DFT results

SiSe2 (P-4m2) was studied in rVV10 (remark: doubtful), where its directionally averaged hole effective mass (harmonic mean) equals 0.699 m_e.
SrScCuTe3 (Cmcm) was studied in WC (remark: doubtful: the gap is so narrow that the bands may be inverted), where its directionally averaged hole effective mass (harmonic mean) equals 0.254 m_e.
Fr5Br2I3 (C2/m) was studied in SOGGA (remark: doubtful), where its directionally averaged hole effective mass (harmonic mean) equals 1.625 m_e.
Within r2SCAN+D3(BJ), Lu2CCl2 (R-3m) (remark: doubtful) is found to have a directionally averaged hole effective mass (harmonic mean) of 0.980 m_e.
Within DFT-LDA, Sn2Pt2SSe7 (Cm) is found to have a directionally averaged hole effective mass (harmonic mean) of 0.311 m_e.
SrGeN2 (I-42d) was studied in TASK, where its directionally averaged hole effective mass (harmonic mean) equals 1.450 m_e.
Within rVV10, Mo3Se4Te2 (Cm) is found to have a directionally averaged hole effective mass (harmonic mean) of 1.110 m_e, a Hill shear modulus of 27.94 GPa, a Hill-averaged Young's modulus of 69.62 GPa, a highest Gamma-point phonon wavenumber of the calculated cell of 309.2 cm⁻¹ and a ν (Hill average) of 0.246.
Sr4Sb2O (I4mm) was studied in DFT (r2SCAN), where its directionally averaged hole effective mass (harmonic mean) equals 0.319 m_e.